[HSE06 hybrid DFT] orthorhombic AlBO4Pb [Pnma]: calculated minimum direct band gap = 4.29 eV